First-principles data

Crystal, System, Theory, Remark, Initial-state O 1s binding-energy shift (relative to its element's mean in the defect-free film) [eV], Initial-state O 1s binding-energy shift (relative to the same atom without the defect) [eV]
glassy InGaZnO4, "O atom (bonded to 2 Ga and 2 Zn; 3.36 Å from the defect) at an O vacancy (charge +2; the missing O was bonded to 2 Ga and 1 Zn; nearest metals Ga at 2.3 Å, Zn at 2.4 Å, Ga at 2.4 Å, Ga at 3.1 Å and In at 3.5 Å)", r2SCAN meta-GGA, "not checked against measurements; a learned potential made the glass; without the cell's charged background, about 0.2 eV higher per unit of positive charge; with the core hole its sign may differ", 1.00, 0.30